{"formula": "a CuInP2S6-type monolayer of CuYP2Se6", "case": "in a form with the mobile ion in the middle plane, moved towards the other metal, on the polar form's lattice", "xc": "r²SCAN+rVV10", "remark": "not checked against measurements", "energy relative to the polar phase [meV per 10-atom cell]": -3.58}
{"formula": "a CuInP2S6-type monolayer of CuAlP2Se6", "case": "second-lowest form kept from a search in a 1×2 cell, on the polar form's lattice, space group P21", "xc": "r²SCAN+rVV10", "remark": "not checked against measurements; only roughly relaxed, and may have returned to the polar or another known form", "energy relative to the polar phase [meV per 10-atom cell]": 3, "absolute electrostatic potential step across it [V]": 0.00, "thickness between the outermost atomic planes [angstrom]": 3.78}